DFT results

orthorhombic Sc3OsC4 (scandium osmium carbide) in Immm was studied in r2SCAN meta-GGA (remark: not checked against measurements; the lattice has imaginary phonons at 295 K in one or more functionals), where its share of the Fermi surface area (open sheets) equals 95 % and its share of the Fermi surface area (closed hole pockets) equals 5 %.